Computed values

| formula | symmetry | system | method | result |
|---|---|---|---|---|
| Ir₂SrP₂ | I4/mmm, #139 | -1.5% uniaxial deformation along [110] | DFT-HSE06 | theoretical band-gap energy 0.0 eV |
| InCuSbSe₄ | Imma, #74 | - | DFT-r2SCAN | average volume per atom 25 Å^3/atom |